Simulation summary

Calculations on a neutral missing germanium atom (VGe) in CrGeO$_4$ [I4$_1$md] (36-atom cell, from the pure elements) with DFT (PBEsol) yield an E$_{form}$ of 5.98 eV.